DFT results

## CuCdGaTe₃ (Cm)
the study of doping limits (r²SCAN, against HSE06's band edges) results
n-type Fermi-level limit below EC: 0.22 eV
p-type Fermi-level pinning energy above the valence-band maximum: -0.15 eV

## LiMgBN₂ (I-4m2)
the study of doping limits (r²SCAN, against HSE06's band edges) results
n-type Fermi-level limit below EC: -0.15 eV
p-type Fermi-level pinning energy above the valence-band maximum: 1.84 eV

## Ba2WO5 (Pnma)
the study of doping limits (r²SCAN, against HSE06's band edges) results
n-type Fermi-level limit below EC: -0.17 eV
p-type Fermi-level pinning energy above the valence-band maximum: 1.52 eV

## BeCdSi₂P₄ (I-4)
the study of doping limits (r²SCAN, against HSE06's band edges) results
n-type Fermi-level limit below EC: 0.127 eV
p-type Fermi-level pinning energy above the valence-band maximum: 0.35 eV

## BiAl₂S₄ (P4/nnc)
the study of doping limits (r²SCAN, against HSE06's band edges) results
n-type Fermi-level limit below EC: 0.58 eV

## CuAlTe2 (I-42d)
the study of doping limits (r²SCAN, against HSE06's band edges) results
n-type Fermi-level limit below EC: 1.30 eV
p-type Fermi-level pinning energy above the valence-band maximum: -0.31 eV
min(n-type doping limit below CBM, p-type doping limit above VBM): -0.31 eV

## hexagonal GST (P-3m1)
the study of doping limits (r²SCAN+rVV10, against HSE06's band edges) results
n-type Fermi-level limit below EC: 0.61 eV
p-type Fermi-level pinning energy above the valence-band maximum: -0.06 eV

## corundum-type Mg₄Nb₂O₉
the study of doping limits (r²SCAN, against HSE06's band edges) results
n-type Fermi-level limit below EC: 0.31 eV
min(n-type doping limit below CBM, p-type doping limit above VBM): 0.31 eV

## strontium gallate (P2₁/c)
the study of doping limits (r²SCAN, against HSE06's band edges) results
n-type Fermi-level limit below EC: -0.10 eV

## ScIn₃S₆ (R3)
the study of doping limits (r²SCAN, against HSE06's band edges) results
n-type Fermi-level limit below EC: -0.17 eV
p-type Fermi-level pinning energy above the valence-band maximum: 0.79 eV
min(n-type doping limit below CBM, p-type doping limit above VBM): -0.17 eV

## Al₂SiS (I-42d)
the study of doping limits (r²SCAN, against HSE06's band edges) results
n-type Fermi-level limit below EC: -0.22 eV
p-type Fermi-level pinning energy above the valence-band maximum: 0.63 eV
larger of the n-type and p-type doping limits: 0.63 eV

## wurtzite AlSb (P63mc)
the study of doping limits (r²SCAN, against HSE06's band edges) results
n-type Fermi-level limit below EC: -0.09 eV
p-type Fermi-level pinning energy above the valence-band maximum: -0.71 eV

## Tm₃Cu₃Bi₄ (I-43d)
the study of doping limits (r²SCAN, against HSE06's band edges) results
n-type Fermi-level limit below EC: 0.29 eV
p-type Fermi-level pinning energy above the valence-band maximum: -0.56 eV

## Bi₆MoO₁₂ (R-3)
the study of doping limits (r²SCAN+rVV10, against HSE06's band edges) results
n-type Fermi-level limit below EC: 0.41 eV

## trigonal GST-147 (P-3m1)
the study of doping limits (r²SCAN+rVV10, against HSE06's band edges) results
n-type Fermi-level limit below EC: 0.533 eV
p-type Fermi-level pinning energy above the valence-band maximum: -0.08 eV

## zinc-blende beryllium sulfide
the study of doping limits (r²SCAN, against HSE06's band edges) results
n-type Fermi-level limit below EC: 0.06 eV

## GaAlSb₂ (R3m)
the study of doping limits (r²SCAN+rVV10, against HSE06's band edges) results
n-type Fermi-level limit below EC: -0.27 eV
p-type Fermi-level pinning energy above the valence-band maximum: -0.70 eV
larger of the n-type and p-type doping limits: -0.27 eV

## AgHg₂InSe₄ (Cm)
the study of doping limits (r²SCAN, against HSE06's band edges) results
n-type Fermi-level limit below EC: -0.56 eV
p-type Fermi-level pinning energy above the valence-band maximum: 0.24 eV

## HgBeSe2 (I-42d)
the study of doping limits (r²SCAN+rVV10, against HSE06's band edges) results
n-type Fermi-level limit below EC: 0.34 eV
p-type Fermi-level pinning energy above the valence-band maximum: -0.36 eV

## GaSb(BO₃)₂ (C2)
the study of doping limits (r²SCAN, against HSE06's band edges) results
n-type Fermi-level limit below EC: 1.20 eV

## CuCd₂AlTe₄ (Pmn2₁)
the study of doping limits (r²SCAN+rVV10, against HSE06's band edges) results
n-type Fermi-level limit below EC: 0.98 eV
p-type Fermi-level pinning energy above the valence-band maximum: 0.23 eV

## M-type terbium tantalate
the study of doping limits (r²SCAN, against HSE06's band edges) results
n-type Fermi-level limit below EC: 0.48 eV
p-type Fermi-level pinning energy above the valence-band maximum: 1.10 eV

## RbSn3As3 (Pnma)
the study of doping limits (r²SCAN+rVV10, against HSE06's band edges) results
n-type Fermi-level limit below EC: -0.16 eV
p-type Fermi-level pinning energy above the valence-band maximum: -0.47 eV

## Ca₂CeO₄ (Pbam)
the study of doping limits (r²SCAN, against HSE06's band edges) results
n-type Fermi-level limit below EC: 0.61 eV